ωB97M-V/SMD//B3LYP-D4 predicts that the second transition state in the aqueous cleavage of the Si-O bond of Si(OH)2F-OH by H3PO4 (3 further explicit waters, etchant at 1 mol/L, associative path; at this point: H transfer) has a Si-O Wiberg bond order (bond to the leaving group) of 0.61, an intrinsic atomic orbital charge on the central Si of 1.94 e and an intrinsic atomic orbital charge on the leaving O of -0.80 e.
ωB97M-V/SMD//B3LYP-D4 predicts that the first intermediate in the aqueous cleavage of the Si-O bond of Si(CH=CH2)(OH)2-OSiH3 (a cluster model of a low-k film or a silane's monolayer) by water (helped by H3PO4) (3 further explicit waters, etchant at 1 mol/L, associative path; at this point: adduct) has a Si-O Wiberg bond order (bond to the leaving group) of 0.56, an intrinsic atomic orbital charge on the central Si of 1.76 e and an intrinsic atomic orbital charge on the leaving O of -1.00 e.
ωB97M-V/SMD//B3LYP-D4 predicts that the second transition state in the aqueous cleavage of the Si-O bond of Si(OH)3-OSi(OH)F2 (a cluster model of SiO2) by HF (3 further explicit waters, etchant at 1 mol/L, associative path; at this point: Si-O breaks and H transfer) has a Si-O Wiberg bond order (bond to the leaving group) of 0.24, an intrinsic atomic orbital charge on the central Si of 1.96 e and an intrinsic atomic orbital charge on the leaving O of -0.89 e.
ωB97M-V/SMD//B3LYP-D4 gives the second transition state in the aqueous cleavage of the Si-O bond of Si(OH)2F-OSiH3 (a cluster model of SiO2) by water (helped by ethylenediamine) (3 further explicit waters, etchant at 1 mol/L, associative path; at this point: Si-O breaks) a Si-O Wiberg bond order (bond to the leaving group) of 0.21, an intrinsic atomic orbital charge on the central Si of 1.93 e and an intrinsic atomic orbital charge on the leaving O of -1.04 e.
ωB97M-V/SMD//B3LYP-D4 gives the initial intermediate in aqueous-phase Si–O bond breaking by NH₂O⁻ in the Si(OSiH₃)F₂–OSiH₃ cluster model of SiO₂ (3 further explicit waters, etchant at 1 mol/L, associative path; at this point: adduct) a Si-O Wiberg bond order (bond to the leaving group) of 0.65, an intrinsic atomic orbital charge on the central Si of 1.93 e and an intrinsic atomic orbital charge on the leaving O of -1.01 e.
ωB97M-V/SMD//B3LYP-D4 predicts that the first transition state in the aqueous cleavage of the Si-O bond of Si(CH3)2F-OSiH3 (a cluster model of a low-k organosilicate) by F⁻ (3 further explicit waters, etchant at 1 mol/L, associative path; at this point: Si-F forms) has a Si-O Wiberg bond order (bond to the leaving group) of 0.72, an intrinsic atomic orbital charge on the central Si of 1.75 e, an intrinsic atomic orbital charge on the leaving O of -1.01 e and a Si-F Wiberg bond order (forming bond) of 0.15.
ωB97M-V/SMD//B3LYP-D4 gives the intermediate in the aqueous cleavage of the Si-O bond of Si(CH3)2(OH)-OH (a cluster model of a low-k organosilicate) by F⁻ (3 further explicit waters, etchant at 1 mol/L, associative path; at this point: adduct) a Si-O Wiberg bond order (bond to the leaving group) of 0.67, an intrinsic atomic orbital charge on the central Si of 1.71 e, an intrinsic atomic orbital charge on the leaving O of -0.89 e and a Si-F Wiberg bond order (new bond) of 0.42.
ωB97M-V/SMD//B3LYP-D4 predicts that the first intermediate in the aqueous cleavage of the Si-O bond of SiF2-O in the ring SiF2O(SiH2O)3 (a cluster model of SiO2) by water (3 further explicit waters, in pure water, associative path; at this point: adduct) has a Si-O Wiberg bond order (bond to the leaving group) of 0.69, an intrinsic atomic orbital charge on the central Si of 1.97 e and an intrinsic atomic orbital charge on the leaving O of -1.02 e.
ωB97M-V/SMD//B3LYP-D4 gives the first transition state in the aqueous cleavage of the Si-O bond of SiF2-O in the ring SiF2O(SiH2O)4 (a cluster model of SiO2) by H3PO4 (3 further explicit waters, etchant at 1 mol/L, associative path; at this point: Si-O forms) a Si-O Wiberg bond order (bond to the leaving group) of 0.74, an intrinsic atomic orbital charge on the central Si of 2.00 e, an intrinsic atomic orbital charge on the leaving O of -1.00 e and a Si-O Wiberg bond order (forming bond) of 0.23.
ωB97M-V/SMD//B3LYP-D4 predicts that the second transition state in the aqueous cleavage of the Si-O bond of Si(CH=CH2)(OH)2-OSiH3 (a cluster model of a low-k film or a silane's monolayer) by HF2⁻ (3 further explicit waters, etchant at 1 mol/L, associative path; at this point: Si-O breaks and H transfer) has a Si-O Wiberg bond order (bond to the leaving group) of 0.36, an intrinsic atomic orbital charge on the central Si of 1.81 e and an intrinsic atomic orbital charge on the leaving O of -0.93 e.
ωB97M-V/SMD//B3LYP-D4 predicts that the fourth transition state in the aqueous cleavage of the Si-O bond of Si(NH2)(OH)2-OSiH3 (a cluster model of silicon oxynitride) by acid hydrolysis with H3O⁺ (3 further explicit waters, etchant at 1 mol/L, associative path; at this point: Si-O breaks) has a Si-O Wiberg bond order (bond to the leaving group) of 0.25, an intrinsic atomic orbital charge on the central Si of 1.89 e and an intrinsic atomic orbital charge on the leaving O of -0.86 e.
ωB97M-V/SMD//B3LYP-D4 predicts that the first transition state in the aqueous cleavage of the Si-O bond of Si(OH)F2-OSiH3 (a cluster model of SiO2) by F⁻ with NH4⁺ (3 further explicit waters, etchant at 1 mol/L, its parts already together, associative path; at this point: Si-F forms) has a Si-O Wiberg bond order (bond to the leaving group) of 0.74, an intrinsic atomic orbital charge on the central Si of 2.01 e, an intrinsic atomic orbital charge on the leaving O of -1.02 e and a Si-F Wiberg bond order (forming bond) of 0.19.
ωB97M-V/SMD//B3LYP-D4 gives the first transition state in the aqueous cleavage of the Si-O bond of Si(OPO(OH)2)(OSiH3)2-OSiH3 (a cluster model of SiO2) by water (3 further explicit waters, in pure water, associative path; at this point: Si-O forms) a Si-O Wiberg bond order (bond to the leaving group) of 0.60, an intrinsic atomic orbital charge on the central Si of 1.89 e, an intrinsic atomic orbital charge on the leaving O of -1.00 e and a Si-O Wiberg bond order (forming bond) of 0.28.
ωB97M-V/SMD//B3LYP-D4 predicts that the transition state in the aqueous cleavage of the Si-O bond of Si(OSiH3)3-OH (a cluster model of SiO2) by HCl (3 further explicit waters, etchant at 1 mol/L, its parts already together, direct path with no adduct; at this point: Si-Cl forms, Si-O breaks and 2 H transfers) has a Si-O Wiberg bond order (bond to the leaving group) of 0.18, an intrinsic atomic orbital charge on the central Si of 1.77 e, an intrinsic atomic orbital charge on the leaving O of -0.74 e and a Si-Cl Wiberg bond order (forming bond) of 0.68.
ωB97M-V/SMD//B3LYP-D4 predicts that the intermediate in the aqueous cleavage of the Si-O bond of Si(OH)3-OCH3 (a cluster model of deposited SiO2) by acid hydrolysis with H3O⁺ (3 further explicit waters, etchant at 1 mol/L, associative path; at this point: adduct) has a Si-O Wiberg bond order (bond to the leaving group) of 0.38, an intrinsic atomic orbital charge on the central Si of 1.89 e and an intrinsic atomic orbital charge on the leaving O of -0.56 e.
ωB97M-V/SMD//B3LYP-D4 gives the first transition state along the NH₃-mediated Si–O hydrolysis pathway of an aqueous Si(OSiH₃)F₂-OSiH₃ cluster representing SiO₂ (3 further explicit waters, etchant at 1 mol/L, associative path; at this point: Si-O forms and H transfer) a Si-O Wiberg bond order (bond to the leaving group) of 0.74, an intrinsic atomic orbital charge on the central Si of 2.02 e, an intrinsic atomic orbital charge on the leaving O of -1.01 e and a Si-O Wiberg bond order (forming bond) of 0.20.